Calculated properties

cubic yttrium oxide, yttrium-site calcium paired with yttrium-site hafnium (Ca(Y)–Hf(Y)), charge 0, on the Y site with 6 O at 2.25 to 2.33 Å and the Y site with 6 O at 2.28 Å, atom: Hf with 6 O at 2.05 to 2.21 Å, part of the defect | HSE06 ΔSCF on r2SCAN geometries (remark: such values missed their lab check, which had only other elements; the frozen core may make Hf's shifts 10 to 20% too large) | Hf 4f XPS chemical shift vs. Hf on the Y site (q = +1) -0.37 eV
cleavage of the Sn–O bond in the tin-oxo resist model cluster Sn(CH3)2(OH)-OSn(OH)2CH3 by aqueous HCl, via initial addition of the incoming ligand to the metal, 1 M etchant as a preformed complex, 3 added explicit waters | r2SCAN-D4/SMD//B3LYP-D4 (remark: this method missed its lab check; the change with temperature is unreliable; the vibrations don't confirm a saddle; a lower path may exist; the metal has fewer neighbors than in many solids, so may react far more easily than its film; the metal may hold too few waters; ωB97M-V's barriers on metals are below measured ones; forms with a further bridge, which can be much lower, were left out) | base-10 logarithm of the per-bond Eyring rate in s⁻¹ at 80 °C and a pre-associated etchant concentration of 1 mol L⁻¹ 9.3
gaseous SeH(NiPr2), name: (diisopropylamido)hydridoselenium | r2SCAN-D4//ωB97X-D3(BJ) (remark: not checked against measurements; the ion is at best metastable) | adiabatic ionization energy 6.98 eV
hexagonal La2O3 (P-3m1), Hf on La's site next to a vacancy of La, charge -1, spin 1/2, about C1 symmetry, nucleus: O with 1 O at 2.20 Å and 5 La at 2.50 to 2.86 Å, with the most spin | PBEsol on HSE06 geometries (remark: this charge is never the stable one; not fully relaxed) | ¹⁷O isotropic hyperfine coupling constant -64.7 MHz | electron–nuclear dipolar coupling constant T for ¹⁷O (A∥ = A_iso + 2T) -70.9 MHz | quadrupolar coupling constant χ of oxygen-17 -6.71 MHz | integrated spin magnetization in the atom's Voronoi volume 0.473 electrons
Pca2_1 Hf0.5Zr0.5O2 (001) slab in vacuum (6 cation layers), polar axis c, Hf and Zr in alternate planes, with 2 × (O added as a peroxide) on each face per 26 Å² cell, faces named by its polarization as cut | one-shot HSE06 on r2SCAN+rVV10 orbitals and geometries (remark: not checked against measurements; the film left that phase as it relaxed, and what it became depends on the search; the k-mesh can miss a band edge) | ionization potential (IP) on the positive-polarization side 8.50 eV | electron affinity (positive polarization face) 3.79 eV
amorphous InGaZnO_x (In/Ga/Zn molar ratio 2/1/3), O atom (bonded to 2 In and 1 Zn; 2.68 Å from the defect) at an O vacancy (charge +2; the missing O was bonded to 3 In and 1 Zn; nearest metals In at 2.1 Å, In at 2.4 Å, In at 2.7 Å, Zn at 2.8 Å and Zn at 3.4 Å) | DFT-r2SCAN (remark: such values missed their lab check; a learned potential made the glass; includes a lasting rearrangement of the glass) | ¹⁷O quadrupole coupling C_Q (eQV_zz/h) 4.92 MHz | electric-field-gradient (EFG) asymmetry η 0.28
amorphous InGaZnO_x (In/Ga/Zn molar ratio 1/3/2), Ga atom (bonded to 4 O; 3.05 Å from the defect) at an O vacancy holding one H (charge -1; as H on metal; the missing O was bonded to 2 Ga and 1 Zn; nearest metals Ga at 1.5 Å, Ga at 1.7 Å, Zn at 2.3 Å, Ga at 3.2 Å and Ga at 3.3 Å) | LAK on r2SCAN geometries (remark: such values missed their lab check; a learned potential made the glass; metals trap two of the electrons, and in HSE06 such forms are almost never as stable as charge +1) | C_Q(⁷¹Ga) -20.1 MHz
fluorinated α-Al2O3 (0001) surface with an F coverage of 10.2 nm⁻², reaction Al(CH3CN)* + CH3CN(g) → Al(CH3CN)2* at a top Al atom (originally bonded to 3 F and 3 O), reconstructed surface, 1.37 nm² cell | HSE06-D3(BJ)//r2SCAN+rVV10 (remark: not checked against measurements; a state may be metastable; the surface has many rebuilt forms, and lower ones may exist) | energy of reaction for ligand uptake -0.97 eV